{"formula": "β-trisilicon tetranitride", "case": "B–C complex (B_Si–C_Si), charge 0, spin 1/2, about C1 symmetry, nucleus: Si with 4 N at 1.72 to 1.73 Å, 1.72 Å from the atom with the most spin, the lower in isotropic coupling's size of 2 such", "xc": "DFT-HSE06", "net unpaired spin inside the atomic Voronoi polyhedron [electrons]": 0.011, "site-projected net spin of s character (PAW sphere) [electrons]": -0.003, "p-projected spin magnetization within the atom's PAW sphere [electrons]": -0.006, "Nd↑ − Nd↓ in the atom's PAW sphere [electrons]": 0.010}
{"formula": "FeSi-type cobalt monosilicide", "case": "Ir replacing Co (Ir_Co)", "xc": "DFT-PBEsol", "remark": "not checked against measurements", "relaxation volume [Å^3]": 6.2, "dE_f/dε for biaxial strain in the (001) plane, tension positive [meV/%]": -114, "strain derivative of the defect formation energy under uniaxial tension along [100] [meV/%]": -41}
{"formula": "gas-phase bond fission of CrOCl4 yielding CrCl4 + O", "xc": "B2GP-PLYP-D3(BJ)//ωB97X-D3(BJ)", "remark": "not checked against measurements", "BDE at 0 K [eV]": 2.31}
{"formula": "gas-phase ion-pair formation e⁻ + Ti(CF3)(OMe)3 → Ti(OMe)3⁺ + CF3⁻ + e⁻", "xc": "B2GP-PLYP-D3(BJ)//ωB97X-D3(BJ)", "remark": "not checked against measurements", "reaction threshold energy from thermochemistry at 0 K [eV]": 7.47}
{"formula": "adlayer of atomic H on Al/Cu-terminated θ-CuAl2(101)", "case": "1.41 nm² cell", "xc": "RPBE//rev-vdW-DF2", "remark": "not checked against measurements", "integral formation energy per adsorbate at 0.7 nm⁻², referred to gaseous H2 [eV]": -0.17, "integral formation energy per adsorbate at 4.3 nm⁻², referred to gaseous H2 [eV]": -0.18, "integral formation energy per adsorbate at 6.4 nm⁻², referred to gaseous H2 [eV]": -0.09, "integral formation energy per adsorbate at 21.3 nm⁻², referred to gaseous H2 [eV]": 0.13}
{"formula": "GaN(10-10), with one NH2 on each top Ga and one H on each top N", "case": "N atom (in C6H6N; bonded to H and C, and to Ga of the surface; accepting an H bond from N, donating an H bond to N) of the adsorbed product of the step NH2* + aniline → NHPh* + NH3, coverage 1.01 per nm²", "xc": "PBEsol ΔSCF on r2SCAN+rVV10 geometries", "remark": "its lab check passed, but had no case like this; the product may have lower forms", "N 1s BE (vs. E_vac of the adsorbate-free surface, one-point calibration to experiment) [eV]": 402.05, "N 1s chemical shift referenced to the substrate's own N 1s line [eV]": 0.81}
{"formula": "antipolar orthorhombic (Pbca) ZrO2 with Gd on 6.25% of the cation sites, Ge on 3.12% of the cation sites and compensating vacancies on 1.56% of the O sites", "case": "stress-free, one quasi-random Zr29Gd2GeO63 cell", "xc": "r2SCAN+rVV10", "unit-cell volume per cation site [Å^3]": 33.89}
{"formula": "SiH3SiHSiH3* dissociation to SiH3SiH* + SiH3* over the Ru/Si-terminated CsCl-type RuSi(110) slab", "xc": "r2SCAN+rVV10//rev-vdW-DF2", "remark": "not checked against measurements; a bond is so stretched that an adsorbate may be little more than its pieces", "ΔEr (each adsorbed species calculated separately) [eV]": -0.11}
{"formula": "gas-phase ion-pair formation e⁻ + AlH(SiMe3) → AlH⁻ + SiMe3⁺ + e⁻", "xc": "PBE0-D3(BJ)//ωB97X-D3(BJ)", "remark": "not checked against measurements", "reaction threshold energy from thermochemistry at 0 K [eV]": 7.55}
{"formula": "second transition state in the aqueous cleavage of the Si-F bond of Si(OH)3-F by water (helped by NH4⁺)", "case": "3 further explicit waters, etchant at 1 mol/L, associative path; at this point: H transfer", "xc": "B3LYP-D4/C-PCM", "silicon–fluorine separation along the bond to the leaving group [Å]": 1.731, "magnitude of the imaginary vibrational frequency [1/cm]": 348}
{"formula": "the reaction CO* → C* + O* on Si-terminated NbSi2(10-12)", "xc": "RPBE//rev-vdW-DF2", "remark": "not checked against measurements; the surface itself rearranges", "ΔEr (each adsorbed species calculated separately) [eV]": -0.53}
{"formula": "the gas-phase ion-pair formation e⁻ + Mg(OAc) → Mg⁺ + OAc⁻ + e⁻", "xc": "ωB97M-V//ωB97X-D3(BJ)", "remark": "not checked against measurements", "reaction threshold energy from thermochemistry at 0 K [eV]": 7.92}